First-principles data

## dissociation of adsorbed C$_2$H$_5$ to adsorbed CH$_3$ and CH$_2$ on N-terminated ε-TaN(10$\bar{1}$1)
r2SCAN+rVV10//rev-vdW-DF2 results
remark: the same calculation in rev-vdW-DF2 missed its lab check
activation barrier from the adsorbed reactant: 1.39 eV

## the reactant complex of the gas-phase ligand exchange GeCl4 + Al(C2H5)3 → GeCl3CH2CH3 + Al(C2H5)2Cl, singlet
r2SCAN-D4//ωB97X-D3(BJ) results
remark: not checked against measurements
enthalpy at 298 K relative to the separated reactants: -20.1 kJ/mol

## amorphous indium gallium zinc oxide with an atomic ratio of In:Ga:Zn = 2:2:1, O atom (bonded to 3 In at 2.07 to 2.11 Å), sample 6, generated by quenching, no defect introduced
LAK on r2SCAN geometries results
remark: such values missed their lab check; a learned potential made the glass
quadrupole coupling C_Q of ¹⁷O: 4.69 MHz

## α-cristobalite SiO$_2$(101) with single silanols (one OH per surface Si) at 4.9 per nm², reaction O-H* + SiMe3(OEt) → O-SiMe2(OEt)* + CH4 (first ligand exchange), 1.63 nm² simulation cell
transition-state theory on ωB97M-V//r2SCAN+rVV10 results
remark: r2SCAN+rVV10 missed its lab check on barriers
log10 of the rate constant of crossing the barrier in s⁻¹ (from the adsorbed state, 100 °C): -15.2
log10 of the rate constant of crossing the barrier in s⁻¹ (from the adsorbed state, 200 °C): -9.5
log10 of the rate constant of crossing the barrier in s⁻¹ (from the adsorbed state, 300 °C): -5.8
log10 of the rate constant of crossing the barrier in s⁻¹ (from the adsorbed state, 400 °C): -3.2

## low-density amorphous InGaZnO$_4$ (4.75 g/cm³), O atom (bonded to 2 In and 2 Zn; 3.48 Å from the defect) at an O vacancy (charge +2; the missing O was bonded to 3 In and 1 Ga; nearest metals In at 2.0 Å, Ga at 2.2 Å, In at 2.4 Å, In at 2.8 Å and Zn at 3.5 Å)
DFT-r2SCAN results
remark: not checked against measurements; a learned potential made the glass; without the cell's charged background, about 0.2 eV higher per unit of positive charge; with the core hole its sign may differ
initial-state O 1s binding-energy shift (relative to its element's mean in the defect-free film): 0.44 eV
initial-state O 1s binding-energy shift (relative to the same atom without the defect): -0.09 eV

## Al surface vacancy on Al$_4$Ca(101) (I4/mmm, Al-terminated), unreconstructed surface, lowest-energy termination
PBEsol + transition-state theory with r2SCAN vibrations results
remark: the same calculation in r2SCAN missed its lab check on pure metals' adatoms; the barrier is too low for transition-state theory; this ideal face wouldn't be stable in equilibrium
log10 of the defect's own diffusion coefficient in cm²/s at 300 °C (along [010]): -2.2
log10 of the surface mass-transport diffusivity δD in cm³/s at 100 °C (along [010], stoichiometric crystal): -11.2
log10 of the surface mass-transport diffusivity δD in cm³/s at 300 °C (along [010], stoichiometric crystal): -10.2
log10 of the surface mass-transport diffusivity δD in cm³/s at 400 °C (along [010], stoichiometric crystal): -9.9

## the gas-phase dissociative electron attachment e⁻ + RuMeCl3 → RuCl3⁻ + CH3
CCSD(T)//ωB97X-D3(BJ) results
remark: not checked against measurements; some of this molecule's thresholds have a large triples correction; a ground state's spin is unsure
thermochemical threshold energy at 0 K: -1.76 eV

## NH3 adsorbed on a free monolayer of h-BN, coverage 0.74 per nm², intact
RPBE-D3//r2SCAN+rVV10 results
remark: not checked against measurements
adsorption energy (negative if bound): -0.13 eV

## organosilicate glass (SiCOH) with 25% of the bridging O atoms replaced by CH$_2$ (Si$_{32}$C$_{16}$O$_{48}$H$_{32}$ supercell), reaction Si-C + HF → Si-F + H-C of one molecule with one Si-C bond, site selected for a low-lying product state, Si–C distance 1.87 Å, first shell of 2 O and 2 C for the attacked Si, 2 H and 2 Si for the leaving C, Si–C–neighbor angles 107°, 111°, 116°
PBE0-D3(BJ) on r2SCAN+rVV10 geometries results
remark: not checked against measurements; the glass is a bond-switching model
energy of the molecule beside the bond before it reacts (relative to the free gas and the empty glass): -0.47 eV

## Si$_{0.5}$Ge$_{0.5}$(100)-(2×1) surface, each dimer atom capped by one H, etch step (*Ge)(*GeH)(*Si)SiH + HF(g) → (*Ge)(*GeH)(*Si)SiF + H2(g) (HF replacing H), four-coordinate silicon site, initial bond distances 1.49 Å to hydrogen, 2.36 Å to silicon, 2.40 and 2.45 Å to germanium, 1.22 nm² cell
transition-state theory on RPBE//r2SCAN+rVV10 results
remark: r2SCAN+rVV10 missed its lab check on barriers; one random arrangement of the alloy
log10 of the rate of crossing the barrier in s⁻¹ (from the gas at 1 Torr, per free site, 25 °C): -18.6
log10 of the rate of crossing the barrier in s⁻¹ (from the gas at 1 Torr, per free site, 250 °C): -9.2
log10 of the rate of crossing the barrier in s⁻¹ (from the gas at 1 Torr, per free site, 600 °C): -4.1

## gas-phase reaction SnH3(tBu) → SnH3 + tBu
a collision-limit estimate on r2SCAN-D4//PBE0-D3(BJ) results
remark: not checked against measurements
log10 of an upper bound on the high-pressure rate constant in s⁻¹ (200 °C): -4.0
log10 of an upper bound on the high-pressure rate constant in s⁻¹ (300 °C): 0.0
log10 of an upper bound on the high-pressure rate constant in s⁻¹ (400 °C): 2.8

## an extra Rh atom in amorphous Si3N4, charge -1, Fermi level at mid-gap, mean over cells' lowest sites
PBEsol on r2SCAN geometries results
remark: not checked against measurements; a learned potential made the glass; the guest binds to a flaw of the glass in some cells; this method may prefer other sites
solution energy (against bulk Rh): 1.58 eV
solution energy (against a free Rh atom): -5.09 eV

## polar orthorhombic (Pca21) HfO2 with Y on 12.5% of the cation sites and Ta on 12.5% of the cation sites, stress-free, one quasi-random Hf24Y4Ta4O64 cell
r2SCAN+rVV10 results
effective coordination number of O: 3.3
mean bond length of O: 2.126 Å

## O vacancy in the vicinity of the a-InGa$_3$Zn$_2$O$_8$/a-HfO$_2$ interface, distance to interface 1 = 5.0 Å, in a-InGa$_3$Zn$_2$O$_8$, neighbors 2 × Ga, 1 × Zn, E$_F$ − E$_{VBM}$(a-InGa$_3$Zn$_2$O$_8$) = 0, μ from the O$_2$ molecule
DFT-HSE06 results
remark: one site in one model; not checked against measurements
formation energy (charge +1): 1.18 eV
formation energy (charge 0): 3.70 eV

## gaseous P(OH), name: hydroxophosphorus
ωB97X-D3(BJ) results
Hirshfeld charge on the P atom: 0.06 e
Hirshfeld charge on the hydroxo ligand: -0.06 e
Hirshfeld spin population on the P atom: 1.76
Hirshfeld spin population on the hydroxo ligand: 0.24

## gaseous Hf(CF3)(OMe)3, name: trimethoxo(trifluoromethyl)hafnium
r2SCAN-D4//ωB97X-D3(BJ) results
remark: not checked against measurements; the ion is at best metastable; a dipole-bound anion wouldn't show in this basis
adiabatic electron affinity: 0.09 eV